Simulation summary

crystal  system  method  remark  E_seg (vs. film center, < 0 favorable) [eV per Zn]
isolated slab with 6 metal-atom layers built from bulk ferroelectric Pca21 Hf0.5Zr0.5O2 in the (001) orientation  P along c, Hf/Zr alternating planes, 1×2, +P face capped with 2 OH⁻ and −P face with 2 H⁺, 1×Zn_Hf and 1×V_O per 53 Å² cell, dopants in the topmost cation layer at the OH⁻-capped +P face  r2SCAN on r2SCAN+rVV10 geometries  the same calculation in r2SCAN+rVV10 missed its lab check; the doped film is only metastable; the doped film is only metastable with the dopants in the middle; includes a rearrangement of a face with the dopants in the middle  -0.774
β-Ga2O3 film (C2/m phase, (100) orientation, free-standing, 6 cation layers)  indexing cell 12.2 × 3.0 × 5.8 Å, 2×1 surface supercell, bare faces, 2 Zn-for-Ga and 1 O vacancy per 35 Å² cell, dopants in the second cation layer from the surface  PBEsol on r2SCAN+rVV10 geometries  the same calculation in r2SCAN+rVV10 missed its lab check  -0.042